Calculated properties

Si-CH3-terminated amorphous SiO2 (4.1 groups per nm²), RuO4 adsorbed, at a gas pressure of 10 Pa, in a 1.45 nm² simulation cell
functional: transition-state theory on HSE06-D3(BJ)//r2SCAN+rVV10
remark: not checked against measurements; a lower, reacted state exists; one patch of a glass that a learned potential made; the slab may have a lower form
log10 of the equilibrium fractional coverage by the intact molecule at 250 °C, ignoring reactions: -5.8